{"compound": "Ti5TaSb2", "space_group": "P-4m2", "system": "neutral Ti vacancy (site 2 of 2), 32-atom cell, from the pure elements", "method": "mBEEF", "remark": "doubtful: it includes the strain energy of another functional's geometry", "E_f [eV]": 1.63}
{"compound": "Mn2PtNi5", "space_group": "Pbam", "system": "neutral Pt vacancy, 32-atom cell, from the pure elements", "method": "PET-OMat-S (machine-learned potential)", "E_f [eV]": 2.37}
{"compound": "MgZrCo", "space_group": "Cmcm", "system": "neutral magnesium-on-cobalt antisite defect, 36-atom simulation cell, with respect to the elemental phases", "method": "HSE06", "remark": "doubtful: it includes the strain energy of another functional's geometry", "E_f [eV]": 1.60}
{"compound": "ordered In0.5Ga0.375Al0.125Sb", "space_group": "Cm", "system": "neutral oxygen interstitial, 32-atom simulation cell, with respect to the elemental phases", "method": "rMS-RPBEl", "remark": "doubtful: it includes the strain energy of another functional's geometry", "E_f [eV]": -1.95}
{"compound": "Ag10In3SnSb2", "space_group": "Pm", "system": "neutral In-on-Ag antisite (site 3 of 10), 32-atom cell, from the pure elements", "method": "vdW-DF-cx", "remark": "doubtful: it includes the strain energy of another functional's geometry", "E_f [eV]": 0.26}
{"compound": "HfPdSi", "space_group": "Pnma", "system": "neutral aluminum interstitial, 24-atom simulation cell, with respect to the elemental phases", "method": "r2SCAN+D3(BJ)-ATM", "E_f [eV]": 5.23}
{"compound": "MgScAlO4", "space_group": "Imma", "system": "neutral scandium-on-aluminum antisite defect, 28-atom simulation cell, with respect to the elemental phases", "method": "HSE06", "remark": "doubtful: it includes the strain energy of another functional's geometry", "E_f [eV]": -1.14}
{"compound": "Zr2Ti4MoN7", "space_group": "P-1", "system": "neutral titanium vacancy defect (site 2 of 2), 42-atom simulation cell, with respect to the elemental phases", "method": "r2SCAN", "E_f [eV]": 2.53}
{"compound": "Ra2MnF6", "space_group": "P-3m1", "system": "neutral radium vacancy defect, 27-atom simulation cell, with respect to the elemental phases", "method": "LAK", "remark": "doubtful: it includes the strain energy of another functional's geometry", "E_f [eV]": 7.01}
{"compound": "KSrRhH6", "space_group": "F-43m", "system": "neutral rhodium vacancy defect, 36-atom simulation cell, with respect to the elemental phases", "method": "MS2", "remark": "doubtful: it includes the strain energy of another functional's geometry", "E_f [eV]": 4.61}
{"compound": "lithium aluminum selenide (LiAlSe2)", "space_group": "Pna21", "system": "neutral selenium vacancy defect (site 1 of 2), 32-atom simulation cell, with respect to the elemental phases", "method": "MACE-MPA-0 (machine-learned potential)", "E_f [eV]": 3.37}
{"compound": "ordered Ga0.5Al0.5As", "space_group": "P3m1", "system": "neutral gallium vacancy defect (site 1 of 3), 48-atom simulation cell, with respect to the elemental phases", "method": "HSE06", "remark": "doubtful: it includes the strain energy of another functional's geometry", "E_f [eV]": 4.20}
{"compound": "HgTeSe2", "space_group": "C2/m", "system": "neutral tellurium vacancy defect, 36-atom simulation cell, with respect to the elemental phases", "method": "r2SCAN+D3(BJ)", "remark": "doubtful", "E_f [eV]": 1.01}
{"compound": "Sr3Mn2FeO9", "space_group": "P3m1", "system": "neutral manganese-on-strontium antisite defect (site 3 of 3), 45-atom simulation cell, with respect to the elemental phases", "method": "PBEsol", "E_f [eV]": 5.17}
{"compound": "B8N3P4As", "space_group": "Pmm2", "system": "neutral boron-on-arsenic antisite defect, 64-atom simulation cell, with respect to the elemental phases", "method": "r2SCAN+SOC", "E_f [eV]": 0.20}
{"compound": "LaTaN2O", "space_group": "Pmc21", "system": "neutral nitrogen vacancy defect (4-fold site), 40-atom simulation cell, with respect to the elemental phases", "method": "HSE06", "remark": "doubtful: it includes the strain energy of another functional's geometry", "E_f [eV]": 3.16}
{"compound": "Nb5Mo4Al", "space_group": "P4/mmm", "system": "neutral carbon interstitial, 40-atom simulation cell, with respect to the elemental phases", "method": "r2SCAN", "E_f [eV]": 0.51}
{"compound": "Ti2FeRh2CuAl2", "space_group": "P-4m2", "system": "neutral titanium-on-iron antisite defect, 32-atom simulation cell, with respect to the elemental phases", "method": "r2SCAN", "remark": "doubtful", "E_f [eV]": -0.10}
{"compound": "Mg2Pd4AuBi", "space_group": "R-3m", "system": "neutral magnesium-on-bismuth antisite defect, 32-atom simulation cell, with respect to the elemental phases", "method": "HSE06", "remark": "doubtful: it includes the strain energy of another functional's geometry", "E_f [eV]": -0.79}
{"compound": "Mg8YZn4", "space_group": "C2/m", "system": "neutral yttrium vacancy defect, 52-atom simulation cell, with respect to the elemental phases", "method": "r2SCAN", "E_f [eV]": 2.31}
{"compound": "In2Al4P5As", "space_group": "P3m1", "system": "neutral phosphorus vacancy defect (site 5 of 5), 48-atom simulation cell, with respect to the elemental phases", "method": "r2SCAN", "remark": "doubtful", "E_f [eV]": 2.83}
{"compound": "gallium tantalate (GaTaO4)", "space_group": "Pnc2", "system": "neutral oxygen vacancy defect (next to 2 Ga and 1 Ta), 24-atom simulation cell, with respect to the elemental phases", "method": "PBEsol", "E_f [eV]": 4.92}
{"compound": "LaScNiP2", "space_group": "P63mc", "system": "neutral La-on-Sc antisite, 30-atom cell, from the pure elements", "method": "HSE06", "remark": "doubtful: it includes the strain energy of another functional's geometry", "E_f [eV]": 1.19}
{"compound": "Hf3Zr3CN5", "space_group": "P3m1", "system": "neutral Hf vacancy (site 1 of 3), 36-atom cell, from the pure elements", "method": "HSE06", "remark": "doubtful: it includes the strain energy of another functional's geometry", "E_f [eV]": 3.05}